Crystal  Symmetry  Functional  Remark  Result
B2Hf2Mn  P4/mbm, tetragonal  r²SCAN  -  field gradient Vzz (Hf) -8.71 ×10²¹ V/m²; field gradient's asymmetry (Hf) 0.44; quadrupole coupling size (Hf) 709 MHz; highest NQR line (Hf) 149 MHz; field gradient Vzz (Mn) 3.10 ×10²¹ V/m²; field gradient's asymmetry (Mn) 0.00
Sc2Pt3Si5  Cmc21  r²SCAN  -  computed band gap 0.00 eV
Ga2HfMgRh2  P-3m1, trigonal  r²SCAN  -  plasma frequency 5.76 eV; rms Fermi velocity 6.24 ×10⁵ m/s; resistivity times mean free path 9.73 ×10⁻¹⁶ Ω m²; lowest plasma frequency 4.70 eV; highest plasma frequency 6.22 eV; resistivity times mean free path along best axis 8.84 ×10⁻¹⁶ Ω m²
Hf6Sn2Zn  P-62m, hexagonal  r²SCAN  -  colour CIELAB (L*) 78; colour CIELAB (a*) -3; colour CIELAB (b*) 8; colour CIELAB (C*) 9
Cu2GePt5  Pbam, orthorhombic  r²SCAN  -  mean interband ε2 from 800 to 2500 nm 56
Ge2Sc4Sn  I-42d, tetragonal  r²SCAN  -  states at Fermi level with spin-orbit coupling 0.16 per eV per atom
Ge2Na3PaS6  C2/m, monoclinic  r2SCAN shifted to the HSE06 gap  -  refractive index at long wavelengths 2.61; electronic permittivity 6.83; refractive index at 589 nm 2.83; birefringence at long wavelengths 0.351; birefringence at 589 nm 0.479; onset of direct absorption at 1 per μm 2.65 eV
Lu7Ni2Te2  Imm2, orthorhombic  r²SCAN  -  log moment slope with log volume 9.62; hydrostatic bulk modulus 68.6 GPa
SbSc5Te4  Immm, orthorhombic  r2SCAN+rVV10  -  formation energy -1.27 eV/atom
Li3NdSb2  P-3m1, trigonal  HSE  4f levels left out  computed least direct gap 1.12 eV
AlAu2Mn  P4/mmm, tetragonal  r²SCAN  -  elastic constant (C11) 206 GPa; elastic constant (C12) 67.1 GPa; elastic constant (C13) 124 GPa; elastic constant (C33) 157 GPa; elastic constant (C44) 68.2 GPa; elastic constant (C66) 20.6 GPa
Ba3In3Ga  C2/m  r²SCAN  -  elastic constant (C11) 39.3 GPa; elastic constant (C12) 20.5 GPa; elastic constant (C13) 14.4 GPa; elastic constant (C22) 40.5 GPa; elastic constant (C23) 16.8 GPa; elastic constant (C33) 58.5 GPa
Ba3SiO  Imma  r2SCAN+rVV10  -  distance to the next valence band 0.05 eV
Au7Ca3Ge2Sn2  Imm2, orthorhombic  r²SCAN  -  field gradient Vzz (Sn) 11.1 ×10²¹ V/m²; field gradient's asymmetry (Sn) 0.70; field gradient Vzz (Ge) -3.63 ×10²¹ V/m²; field gradient's asymmetry (Ge) 0.83; quadrupole coupling size (Ge) 17.2 MHz; highest NQR line (Ge) 2.70 MHz
Ag6Sc2Zr  C2/m, monoclinic  r²SCAN  -  width of hyperbolic range 0.00 eV; mean interband ε2 from 800 to 2500 nm 33
Pd3PtSn4Sr2  P-4m2, tetragonal  r²SCAN  -  formation energy -0.77 eV/atom
Ge2IrMnSr  I-4m2, tetragonal  r²SCAN  -  bulk modulus 81 GPa
Cl7Pb3Rb  C2/m, monoclinic  r2SCAN+rVV10  -  field gradient Vzz (Rb) -5.39 ×10²¹ V/m²; field gradient's asymmetry (Rb) 0.28; quadrupole coupling size (Rb) 17.4 MHz; highest NQR line (Rb) 8.82 MHz
Lu(NO3)(OH)2  P21  r2SCAN+rVV10 shifted to the HSE06 gap  -  onset of direct absorption at 1 per μm 5.63 eV; computed onset above band gap 0.02 eV; onset of direct absorption at 10 per μm 6.02 eV; direct absorption at 589 nm 0.00 per μm; efficiency of an ideal solar cell 0.5 μm thick by direct absorption 0.0 %
Mg2Mn3O8  R3m, rhombohedral  r2SCAN+U  -  electron mass (in the ab plane) 1.5 m_e; electron mass (along c) 1.7 m_e
F6NiPdZn  P-31c, trigonal  r2SCAN+U  -  magnetic moment 0.00 μB/atom
Cu3Ir  P4/nmm, tetragonal  r²SCAN  -  interband ε2 (3 eV) 11; interband ε2 (5 eV) 5.8
AlSc6Sn  P4/mmm, tetragonal  r²SCAN  -  elastic constant (C11) 103 GPa; elastic constant (C12) 52.3 GPa; elastic constant (C13) 49.1 GPa; elastic constant (C33) 104 GPa; elastic constant (C44) 54.0 GPa; elastic constant (C66) 55.5 GPa
HfP  R3m, rhombohedral  r²SCAN  -  mean Bader charge (Hf) 1.73 e; mean Bader charge (P) -1.73 e